Calculated properties

ordered Ta₀.₅Nb₁.₅C (100) (Pmn2₁), 4.6 Å film | r2SCAN+rVV10 | mean density of states in a window of roughly ±0.2 eV centred on EF: 0.500 states/eV per atom
Al₂ZnAu₈ (100) (P1̄), 9.0 Å film | PBEsol (remark: doubtful: the cells may differ in a second way, such as a distortion that only some of them made, so their differences needn't come from the stated change) | mean density of states in a window of roughly ±0.2 eV centred on EF: 0.338 states/eV per atom
TiTaAl4 (Cmcm), (010) surface, 18.2 Å film | r2SCAN+SOC | mean density of states in a window of roughly ±0.2 eV centred on EF: 0.434 states/eV per atom
Ti2NbAl3 (Cmmm) | r2SCAN | mean density of states in a window of roughly ±0.2 eV centred on EF: 0.615 states/eV per atom